We ran DFT (PBEsol) on NaHgF3 (space group R3c, No. 161) and found that its incompressibility is 46 GPa.

When Mn4CoGe (space group Cmmm, No. 65) is calculated with MACE-MPA-0 (machine-learned potential), the incompressibility is 127 GPa.

When TiCo4Pt (space group F-43m, No. 216) is calculated with DFT (r2SCAN) (remark: doubtful), the incompressibility is 208 GPa.

We ran DFT (r2SCAN) on MgSn3C4N8 (space group R-3m) and found that its incompressibility is 71 GPa.

We ran PET-OMat-S (machine-learned potential) on YAlSi2 (space group P-3m1, No. 164) and found that its incompressibility is 80 GPa.

We ran PET-OMAD-S+D3(BJ) (machine-learned potential) on BiGaSO6 (space group P312, No. 149) and found that its incompressibility is 166 GPa.

We ran MACE-MPA-0 (machine-learned potential) on CaZnCdSeO6 (space group R3, No. 146) and found that its incompressibility is 123 GPa.

We ran WC on KPb3 (space group R-3m, No. 166) and found that its incompressibility is 23 GPa.

We ran MACE-MPA-0 (machine-learned potential) on Pd4Cd3Al (space group I4/mmm, No. 139) and found that its incompressibility is 110 GPa.

When In2HgTe2 (space group P21/m, No. 11) is calculated with PET-OMAD-S (machine-learned potential), the incompressibility is 34 GPa.

When TaRu3 (space group I4/mmm) is calculated with DFT (PBEsol), the incompressibility is 304 GPa.

When Ag2IrCl6 (space group R-3, No. 148) is calculated with DFT (LDA), the incompressibility is 33 GPa.